Calculated properties

CdB4Ge (Pmmm), on the lattice of CdB4Si by r2SCAN → electronic DOS in a window of about ±0.2 eV centered on the Fermi energy 0.186 states/eV per atom
orthorhombic HfTiN (No. 65) by PBEsol → electronic DOS in a window of about ±0.2 eV centered on the Fermi energy 0.450 states/eV per atom
orthorhombic HfZr4CN4 (No. 44), +0.75% shear strain between [100] and [001] by PBEsol → electronic DOS in a window of about ±0.2 eV centered on the Fermi energy 0.310 states/eV per atom, energy relative to the unstrained structure 0.475 meV per atom, σ_shear 1.711 GPa
trigonal Hf4Al2CN (No. 164) by rev-vdW-DF2 → electronic DOS in a window of about ±0.2 eV centered on the Fermi energy 0.370 states/eV per atom
Zr3Fe4Sb2 (P-62m), +4.5% uniaxial strain along [11-20] by PW91 (remark: doubtful: the average over energy may be far from the value at the Fermi level itself, and can even change the other way) → electronic DOS in a window of about ±0.2 eV centered on the Fermi energy 0.805 states/eV per atom
hexagonal CuCd4As3 (No. 187), at 1.5 GPa by PBE+D3(BJ) → electronic DOS in a window of about ±0.2 eV centered on the Fermi energy 0.315 states/eV per atom
orthorhombic Ti3W3Ir2 (No. 25), +2.4% biaxial strain in the (001) plane, other dimensions held by r2SCAN → electronic DOS in a window of about ±0.2 eV centered on the Fermi energy 0.621 states/eV per atom, energy relative to the unstrained structure 32.07 meV per atom, mean in-plane stress σ∥ (positive = tensile) 13.45 GPa
orthorhombic MgPb (No. 51), +2% uniaxial strain along [010], other dimensions held by PBEsol → electronic DOS in a window of about ±0.2 eV centered on the Fermi energy 0.423 states/eV per atom, mean magnitude of the group velocity on the Fermi surface 11.54 10⁵ m/s
hexagonal ordered Si0.5Ge0.5 (No. 194) by PW91 → electronic DOS in a window of about ±0.2 eV centered on the Fermi energy 0.356 states/eV per atom
cubic ordered Mo0.25W0.75 (No. 225), +2% biaxial strain in the (001) plane by PBE (remark: doubtful: the k-mesh, or the interpolation on it, may be too coarse) → electronic DOS in a window of about ±0.2 eV centered on the Fermi energy 0.519 states/eV per atom, mean magnitude of the group velocity on the Fermi surface 5.492 10⁵ m/s
orthorhombic FeCoB (No. 46), +0.75% biaxial strain in the (001) plane by PBEsol → electronic DOS in a window of about ±0.2 eV centered on the Fermi energy 0.721 states/eV per atom, spin polarisation of the electronic states near the Fermi level -24.51 %, maximum local spin moment 1.921 Bohr magnetons, energy relative to the unstrained structure 1.368 meV per atom, mean in-plane stress σ∥ (positive = tensile) 3.437 GPa
antiperovskite CdCNi3 by PBEsol → electronic DOS in a window of about ±0.2 eV centered on the Fermi energy 0.815 states/eV per atom